Simulation summary

We ran HSE06-D3(BJ) on r²SCAN+rVV10 geometries on a bilayer of GaSe-type GaInSe2 (Se-Ga-In-Se from the bottom) on ZrSe2 midway between AbC AbbA and AbC BccB stacking (anion positions in capital letters, lowest plane first, strained to remove the lattice mismatch) (remark: not checked against measurements; sensitive to the layer spacing, which this method didn't relax) and found that its energy relative to AbC AbbA stacking is 38.74 meV per unit cell. We ran rev-vdW-DF2 on a bilayer of GaSe-type Ga2SSe (S-Ga-Ga-Se from the bottom) on ZrS2 in AbC BccB stacking (anion positions in capital letters, lowest plane first, strained to remove the lattice mismatch) (remark: not checked against measurements; sensitive to the choice of valence shells) and found that its energy relative to AbC AbbA stacking is 18.52 meV per unit cell and its spacing of the atomic planes bounding the van der Waals gap is 3.102 Å. When a bilayer of GaSe-type GaInS2 (S-In-Ga-S from the bottom) on HfSe2 midway between AbC AbbA and AbC BccB stacking (anion positions in capital letters, lowest plane first, strained to remove the lattice mismatch) is calculated with rev-vdW-DF2 (remark: not checked against measurements; sensitive to the choice of valence shells), the energy relative to AbC AbbA stacking is 22.58 meV per unit cell and the spacing of the atomic planes bounding the van der Waals gap is 3.147 Å. We ran r²SCAN+rVV10 on a parallel bilayer of GaSe-type AlSe on HfSe₂ in AbC BccB stacking (anion positions in capital letters, lowest plane first, strained to remove the lattice mismatch) (remark: not checked against measurements) and found that its energy relative to AbC AbbA stacking is 11.12 meV per unit cell, its spacing of the atomic planes bounding the van der Waals gap is 3.318 Å, its electrostatic potential of the top vacuum region relative to the bottom one is 30.5 mV, its interlayer shear frequency ωS in the rigid-layer model is 11.6 1/cm, its layer-breathing phonon frequency with the layers treated as rigid is 28.1 1/cm and its areal density of electrons transferred from the bottom to the top layer is -0.74 ×10¹² cm⁻². When a parallel bilayer of GaSe-type AlS on PtS2 in AbC BccB stacking (sites lettered from the bottom, anions in capitals, strained to a common lattice) is calculated with optB86b-vdW (remark: not checked against measurements), the energy relative to AbC AbbA stacking is 5.46 meV per unit cell, the spacing of the atomic planes bounding the van der Waals gap is 3.098 Å, the electrostatic potential of the top vacuum region relative to the bottom one is 132.3 mV, the interlayer shear frequency ωS in the rigid-layer model is 17.9 1/cm and the layer-breathing phonon frequency with the layers treated as rigid is 36.2 1/cm. When a bilayer of GaSe-type GaInS2 (S-Ga-In-S from the bottom) on SnS2 midway between AbC AbbA and AbC BccB stacking (anion positions in capital letters, lowest plane first, strained to remove the lattice mismatch) is calculated with rev-vdW-DF2 (remark: not checked against measurements), the energy relative to AbC AbbA stacking is 19.32 meV per unit cell, the spacing of the atomic planes bounding the van der Waals gap is 3.135 Å and the electrostatic potential of the top vacuum region relative to the bottom one is -296.3 mV. When a bilayer of GaSe-type GaInS2 (S-In-Ga-S from the bottom) on ZrS2 in AbC BccB stacking (anion positions in capital letters, lowest plane first, strained to remove the lattice mismatch) is calculated with LDA (remark: not checked against measurements), the energy relative to AbC AbbA stacking is 18.94 meV per unit cell, the spacing of the atomic planes bounding the van der Waals gap is 2.919 Å, the electrostatic potential of the top vacuum region relative to the bottom one is 409.7 mV, the interlayer shear frequency ωS in the rigid-layer model is 12.9 1/cm and the layer-breathing phonon frequency with the layers treated as rigid is 34.6 1/cm.